Compound & Symmetry & Functional & Result \\
\hline
LiPaI$_4$ & C2/m & r²SCAN+rVV10 & μ_0M_s 0.10 T \\
FeCo2Ni3 & P21/m & r²SCAN & μ_0M_s 1.54 T; spin polarization P at the Fermi energy -69 % \\
FePd$_5$ & Cmmm & r²SCAN & μ_0M_s 0.70 T; spin polarization P at the Fermi energy -66 % \\
Cu2MnCr3O8 & R-3m & r²SCAN+U & μ_0M_s 0.89 T; spin polarization P at the Fermi energy 100 % \\
Co3Cr(PO4)4 & Pm & r²SCAN+U & μ_0M_s 0.044 T \\
InNpI$_4$ & C2/c & r²SCAN+rVV10 & μ_0M_s 0.18 T \\
C$_6$H$_{10}$CuLi$_2$O$_{11}$ & P-1 & r²SCAN+rVV10 & μ_0M_s 0.043 T \\
CeSeBr & P2$_1$/c & r²SCAN+rVV10 & μ_0M_s 0.12 T \\
TiNbV$_4$ & F-43m & r²SCAN & μ_0M_s 0.20 T; spin polarization P at the Fermi energy -30 % \\
GdAgP4O12 & P21/c & r²SCAN & μ_0M_s 0.35 T \\
CoSi$_{64}$ & P-43m & r²SCAN & μ_0M_s 0.010 T; spin polarization P at the Fermi energy -58 % \\
CuRu3O12 & R3c & r²SCAN & μ_0M_s 0.040 T \\
MgCoPd6 & P4/mmm & r²SCAN & μ_0M_s 0.33 T; spin polarization P at the Fermi energy -40 % \\
NiRh & C2 & r²SCAN & μ_0M_s 0.76 T; spin polarization P at the Fermi energy -16 % \\
Zn$_2$Ni$_9$O$_{13}$ & C2/m & r²SCAN+U & μ_0M_s 0.031 T; spin polarization P at the Fermi energy 53 % \\
Nb3MnRu4 & Pmmm & r²SCAN & μ_0M_s 0.013 T; spin polarization P at the Fermi energy 12 % \\